With r2SCAN ΔSCF, we obtain for an In atom (with a share of the trapped electrons; neighbours O at 2.09, 2.13, 2.22 and 2.39 Å; nearest metal Zn at 2.88 Å; 4.98 Å from the defect) at interstitial H (charge -1; as a hydroxyl; nearest metals Zn at 2.2 Å, Zn at 2.4 Å, In at 2.6 Å, In at 2.6 Å and In at 2.7 Å) in amorphous In-Zn-O with In:Zn = 1:1 (remark: not checked against measurements; a learned potential made the glass; metals trap two of the electrons, and in HSE06 such forms are almost never as stable as charge +1; includes a lasting rearrangement of the glass; without the cell's charged background, about 0.2 eV higher per unit of positive charge) an In 3d core-level binding energy shift relative to the In average in the defect-free film of -0.23 eV.
Calculations on an In atom (bonded to 5 O at 2.01 to 2.15 Å; 4.8 Å into the amorphous InGaZnO4 from the interface) in a stack of SiO2 on InGaZnO4 (both amorphous) with PBEsol ΔSCF on HSE06 geometries (remark: atoms' shifts narrowly missed their lab check; one small model of the interface) yield an In 3d CLS vs. mean BE inside a-InGaZnO4 of -0.09 eV, an initial-state contribution to the In 3d core-level shift relative to the mean line inside the amorphous InGaZnO4 of -0.10 eV and a ΔBE(In 3d) from final-state screening (vs. a-InGaZnO4 interior average) of 0.01 eV.
Calculations on an In atom (neighbours O at 2.08, 2.10, 2.11, 2.12 and 2.27 Å; nearest metal Zn at 3.00 Å) in low-density amorphous InGaZnO4 (4.75 g/cm³) (defect-free, melt-quenched sample 8) with LAK ΔSCF on r2SCAN geometries (remark: not checked against measurements; a learned potential made the glass) yield an In 3d core-level binding energy shift relative to the In average in the defect-free film of -0.13 eV.
Calculations on an In atom (with a share of the trapped electrons; neighbours O at 2.14, 2.18, 2.39 and 2.49 Å; nearest metal In at 3.20 Å; 1.79 Å from the defect) at an O vacancy (charge 0; the missing O was bonded to 3 In; nearest metals In at 1.8 Å, In at 1.8 Å, In at 3.0 Å, In at 3.2 Å and In at 3.5 Å) in amorphous In-Ga-Zn oxide (In:Ga:Zn = 10:1:1) with LAK ΔSCF on r2SCAN geometries (remark: not checked against measurements; a learned potential made the glass) yield an In 3d core-level binding energy shift relative to the In average in the defect-free film of -0.38 eV.